r2SCAN predicts that TaTi3N4 (#221) has an elongation of the equilibrium crystal habit of 1, a flatness of the minimum-surface-energy crystal shape of 1, a fraction of the Wulff shape covered by the predominant {hkl} family of 100 %, a mean surface energy of the equilibrium morphology of 1.524 J/m² and an E_f of a 5 nm nanoparticle of -1.593 eV per atom.
r2SCAN+rVV10 predicts that In2YBa (#123) has an elongation of the equilibrium crystal habit of 1, a flatness of the minimum-surface-energy crystal shape of 1.052, a fraction of the Wulff shape covered by the predominant {hkl} family of 28 %, a mean surface energy of the equilibrium morphology of 0.83 J/m², an E_f of a 5 nm nanoparticle of -0.386 eV per atom and a sphericity of the Wulff shape of 0.96.
r2SCAN gives Cu3Ti3O (#227) an elongation of the equilibrium crystal habit of 1, a flatness of the minimum-surface-energy crystal shape of 1, a mean surface energy of the equilibrium morphology of 1.97 J/m², an E_f of a 5 nm nanoparticle of -0.726 eV per atom and a sphericity of the Wulff shape of 0.98.
r2SCAN gives Ti3O (#163) an elongation of the equilibrium crystal habit of 1, a flatness of the minimum-surface-energy crystal shape of 1.079, a mean surface energy of the equilibrium morphology of 2.09 J/m², an E_f of a 5 nm nanoparticle of -1.297 eV per atom and a sphericity of the Wulff shape of 0.93.
r2SCAN predicts that Cu4SrAs2 (#166) has an elongation of the equilibrium crystal habit of 1.09, a flatness of the minimum-surface-energy crystal shape of 1, a fraction of the Wulff shape covered by the predominant {hkl} family of 28 %, a mean surface energy of the equilibrium morphology of 0.805 J/m², an E_f of a 5 nm nanoparticle of -0.301 eV per atom and a sphericity of the Wulff shape of 0.96.
r2SCAN+U predicts that tetragonal strontium tungsten oxide has an elongation of the equilibrium crystal habit of 1, a flatness of the minimum-surface-energy crystal shape of 1.18, a fraction of the Wulff shape covered by the predominant {hkl} family of 38 %, a mean surface energy of the equilibrium morphology of 0.64 J/m², an E_f of a 5 nm nanoparticle of -2.753 eV per atom and a sphericity of the Wulff shape of 0.941.
r2SCAN predicts that Hf3InN2 (#194) has an elongation of the equilibrium crystal habit of 1.13, a flatness of the minimum-surface-energy crystal shape of 1, a fraction of the Wulff shape covered by the predominant {hkl} family of 51.3 %, a mean surface energy of the equilibrium morphology of 1.72 J/m², an E_f of a 5 nm nanoparticle of -1.165 eV per atom and a sphericity of the Wulff shape of 0.94.
r2SCAN+rVV10 predicts that orthorhombic perovskite strontium zirconium oxide (#62) has an elongation of the equilibrium crystal habit of 1.01, a flatness of the minimum-surface-energy crystal shape of 1, a fraction of the Wulff shape covered by the predominant {hkl} family of 39 %, a mean surface energy of the equilibrium morphology of 1.50 J/m², an E_f of a 5 nm nanoparticle of -3.490 eV per atom and a sphericity of the Wulff shape of 0.94.
r2SCAN predicts that W4Hf9Se (#194) has an elongation of the equilibrium crystal habit of 1.28, a flatness of the minimum-surface-energy crystal shape of 1, a fraction of the Wulff shape covered by the predominant {hkl} family of 43 %, a mean surface energy of the equilibrium morphology of 2.00 J/m², an E_f of a 5 nm nanoparticle of 0.057 eV per atom and a sphericity of the Wulff shape of 0.95.
r2SCAN gives Y2SeS (R3m) an elongation of the equilibrium crystal habit of 1.03, a flatness of the minimum-surface-energy crystal shape of 1, a fraction of the Wulff shape covered by the predominant {hkl} family of 45 %, a mean surface energy of the equilibrium morphology of 0.91 J/m², an E_f of a 5 nm nanoparticle of -1.984 eV per atom and a sphericity of the Wulff shape of 0.92.
r2SCAN+rVV10 gives Cu4TlSe3 (#123) an elongation of the equilibrium crystal habit of 1, a flatness of the minimum-surface-energy crystal shape of 1.41, a mean surface energy of the equilibrium morphology of 0.43 J/m², an E_f of a 5 nm nanoparticle of -0.165 eV per atom and a sphericity of the Wulff shape of 0.90.
Measurements on SiO2 (amorphous, fused silica) find a mean surface energy of 0.3 J/m² (approximate, solid-vapour). r2SCAN gives silicon dioxide (SiO2) (#72) (remark: with most of the surface rearranged) an elongation of the equilibrium crystal habit of 1.042, a flatness of the minimum-surface-energy crystal shape of 1.25, a fraction of the Wulff shape covered by the predominant {hkl} family of 32 %, a mean surface energy of the equilibrium morphology of 1.71 J/m² and an E_f of a 5 nm nanoparticle of -2.831 eV per atom.